Calculated properties

## FeS, sheet, using the FeSe cell parameters
DFT (PBEsol) results
remark: doubtful
mean density of states in a window of roughly ±0.2 eV centred on EF: 0.505 states/eV per atom

## rhombohedral Hf2Ti2C3N (R-3m), +2% biaxial strain parallel to (0001)
DFT (r2SCAN) results
mean density of states in a window of roughly ±0.2 eV centred on EF: 0.140 states/eV per atom
strain-induced change in total energy: 15.86 meV atom⁻¹
average in-plane stress (tensile positive): 11.20 GPa

## orthorhombic TaSiCSn (Pmm2), -2.4% equibiaxial strain in (001), other strain components zero
DFT (PBE) results
mean density of states in a window of roughly ±0.2 eV centred on EF: 0.467 states/eV per atom
⟨vF⟩: 4.362 10⁵ m/s
average in-plane stress (tensile positive): -7.013 GPa

## monoclinic TiNb5 (P2/m), using the ZrNb5 cell parameters
DFT (r2SCAN) results
mean density of states in a window of roughly ±0.2 eV centred on EF: 1.543 states/eV per atom

## HfSnS4 (P-4m2)
DFT (PBE) results
remark: doubtful
mean density of states in a window of roughly ±0.2 eV centred on EF: 0.100 states/eV per atom

## FePtNi6 (P4/mmm), +2% uniaxial strain along [100]
DFT (PBEsol) results
mean density of states in a window of roughly ±0.2 eV centred on EF: 1.262 states/eV per atom
spin polarization ratio near the Fermi energy: -62.32 %
largest atomic spin magnetic moment: 2.800 μB
strain-induced change in total energy: 2.441 meV atom⁻¹
uniaxial stress (tension positive): 3.620 GPa

## tetragonal ordered Ti3Ga0.5Al0.5C (P4/mmm)
DFT (PBEsol) results
mean density of states in a window of roughly ±0.2 eV centred on EF: 0.586 states/eV per atom

## rhombohedral ZrTi2Nb2N5 (R3m), uniaxial strain ∥ [0001]: -1.2%
DFT (PBEsol) results
remark: doubtful: the k-mesh, or the interpolation on it, may be too coarse
mean density of states in a window of roughly ±0.2 eV centred on EF: 0.428 states/eV per atom

## hexagonal TiTaS4 (P-6m2)
PBE+D3(BJ) results
mean density of states in a window of roughly ±0.2 eV centred on EF: 0.504 states/eV per atom

## Cu3Au-type PdCu3
DFT (PBEsol) results
mean density of states in a window of roughly ±0.2 eV centred on EF: 0.378 states/eV per atom

## trigonal ordered Si1.5Sn0.5C (P3m1), under 6 GPa
LAK results
mean density of states in a window of roughly ±0.2 eV centred on EF: 0.254 states/eV per atom

## L11 CuPt (R-3m), on the lattice of NiPt
DFT (r2SCAN) results
remark: doubtful
mean density of states in a window of roughly ±0.2 eV centred on EF: 0.385 states/eV per atom

## orthorhombic Pd4V2Si3 (Amm2)
DFT (r2SCAN) results
mean density of states in a window of roughly ±0.2 eV centred on EF: 0.416 states/eV per atom

## tetragonal PtZnAl4 (I422), uniaxial [001] strain of +1.6%, laterally clamped
DFT-LDA results
mean density of states in a window of roughly ±0.2 eV centred on EF: 0.356 states/eV per atom
strain-induced change in total energy: 2.482 meV atom⁻¹
uniaxial stress (tension positive): 3.112 GPa

## cubic Na2CdGe (F-43m), using the Na2CdPb cell parameters
DFT-LDA results
mean density of states in a window of roughly ±0.2 eV centred on EF: 0.157 states/eV per atom
⟨vF⟩: 6.363 10⁵ m/s
modulus of rigidity (Hill average): 5.93 GPa
E_VRH: 16.15 GPa
stiffness matrix element C11: 28.96 GPa
stiffness matrix element C12: 14.77 GPa

## orthorhombic PbZr3C2Ge2 (Cmm2)
TPSS results
mean density of states in a window of roughly ±0.2 eV centred on EF: 0.549 states/eV per atom

## TiAuCu2 (P4/mmm)
DFT (PBEsol) results
mean density of states in a window of roughly ±0.2 eV centred on EF: 0.799 states/eV per atom
spin polarization ratio near the Fermi energy: 23.28 %
largest atomic spin magnetic moment: 0.341 μB

## orthorhombic AlVO2Se2 (Cmmm), using the AlTaO2Se2 cell parameters
TPSS results
mean density of states in a window of roughly ±0.2 eV centred on EF: 0.551 states/eV per atom
spin polarization ratio near the Fermi energy: 50.97 %
largest atomic spin magnetic moment: 1.245 μB

## hexagonal W3Mn3Pt2 (P-6m2)
LAK results
mean density of states in a window of roughly ±0.2 eV centred on EF: 0.809 states/eV per atom

## NbWO4 (P-6m2), +1.5% biaxial strain in the (0001) plane
r²SCAN+D3(BJ) results
mean density of states in a window of roughly ±0.2 eV centred on EF: 0.412 states/eV per atom

## TiGe2TaO6 (Fm-3m)
optB86b-vdW results
mean density of states in a window of roughly ±0.2 eV centred on EF: 0.441 states/eV per atom

## monoclinic Cr3Ru3P2 (Pm), using the Mo3Ru3P2 cell parameters
DFT-LDA results
mean density of states in a window of roughly ±0.2 eV centred on EF: 0.848 states/eV per atom
largest atomic spin magnetic moment: 0.013 μB

## hexagonal NbMoS4 (P-6m2), uniaxial strain ∥ [11-20]: +1.5%
optB88-vdW results
mean density of states in a window of roughly ±0.2 eV centred on EF: 0.448 states/eV per atom

## tetragonal ordered Hf0.5Zr0.5N (P4/mmm), using the HfTiN2 cell parameters
DFT (r2SCAN) results
mean density of states in a window of roughly ±0.2 eV centred on EF: 0.274 states/eV per atom
⟨vF⟩: 11.09 10⁵ m/s

## orthorhombic WP2 (Cmc2_1), uniaxial strain ∥ [010]: -1%
DFT (PBE) results
mean density of states in a window of roughly ±0.2 eV centred on EF: 0.181 states/eV per atom
strain-induced change in total energy: 1.778 meV atom⁻¹
uniaxial stress (tension positive): -3.809 GPa

## rutile-type WO2, using the IrO2 cell parameters
LAK results
mean density of states in a window of roughly ±0.2 eV centred on EF: 0.931 states/eV per atom

## BaTi3O6 (R32)
RPBE results
mean density of states in a window of roughly ±0.2 eV centred on EF: 0.529 states/eV per atom
spin polarization ratio near the Fermi energy: 96.16 %
largest atomic spin magnetic moment: 0.982 μB

## Zn3PAs (Cmme)
DFT (PBEsol) results
mean density of states in a window of roughly ±0.2 eV centred on EF: 0.194 states/eV per atom

## PdAuSn6Bi2 (P2), +2.4% biaxial strain in the (100) plane
LAK results
remark: doubtful
mean density of states in a window of roughly ±0.2 eV centred on EF: 0.338 states/eV per atom

## trigonal TiMoCN (P3m1), uniaxial strain ∥ [0001]: +0.5%
DFT (PBEsol) results
mean density of states in a window of roughly ±0.2 eV centred on EF: 0.885 states/eV per atom
⟨vF⟩: 2.605 10⁵ m/s
strain-induced change in total energy: 0.325 meV atom⁻¹
uniaxial stress (tension positive): 2.002 GPa

## tetragonal La2Sb (I4/mmm)
DFT (PBE) results
mean density of states in a window of roughly ±0.2 eV centred on EF: 1.369 states/eV per atom

## MnNiAl2 (P4/mmm)
DFT (PBEsol) results
mean density of states in a window of roughly ±0.2 eV centred on EF: 0.439 states/eV per atom
⟨vF⟩: 4.534 10⁵ m/s
spin polarization ratio near the Fermi energy: -28.09 %
largest atomic spin magnetic moment: 1.988 μB